Computed values

formula, case, method, remark, ¹⁷O quadrupole coupling C_Q (eQV_zz/h) [MHz], electric field gradient asymmetry parameter
"a-InGaZnO₄ (low density, 5.53 g/cc)", "O atom (bonded to 1 In and 2 Ga at 1.80 to 2.25 Å), melt-quench model no. 1, without defects", r2SCAN, such values missed their lab check; a learned potential made the glass, 4.78, 0.85